When NbPt7 (space group C2/m) is calculated with r2SCAN meta-GGA, the ΔH$_f$ is -0.41 eV per atom. We ran r2SCAN meta-GGA on AgCuO$_2$ (space group I4$_1$22) and found that its ΔH$_f$ is -0.44 eV per atom. When LiPbTiF$_6$ (space group Cc) is calculated with r²SCAN+U, the ΔH$_f$ is -3.20 eV per atom. When SrPdAu$_4$ (space group P-6m2) is calculated with r2SCAN meta-GGA, the ΔH$_f$ is -0.53 eV per atom. When Ti$_{12}$PtIn$_3$ (space group P4/mmm) is calculated with r2SCAN meta-GGA, the ΔH$_f$ is -0.28 eV per atom. When RbLiTiCl6 (space group P312) is calculated with r²SCAN+rVV10, the ΔH$_f$ is -2.05 eV per atom. When CaPdGe (space group Pnma) is calculated with r2SCAN meta-GGA, the ΔH$_f$ is -0.81 eV per atom. We ran r2SCAN meta-GGA on Ho2Ni2Al (space group Immm) and found that its ΔH$_f$ is -0.57 eV per atom. We ran r2SCAN meta-GGA on Hf5Co4In (space group P4/mmm) and found that its ΔH$_f$ is -0.36 eV per atom. We ran r2SCAN meta-GGA on La2Rh2Ir3B4 (space group Fmmm) and found that its ΔH$_f$ is -0.82 eV per atom. We ran r2SCAN meta-GGA on Y11Ni4In9 (space group Cmmm) and found that its ΔH$_f$ is -0.61 eV per atom. When Ca3Ag3SbAs2 (space group P-62m) is calculated with r2SCAN meta-GGA, the ΔH$_f$ is -0.87 eV per atom.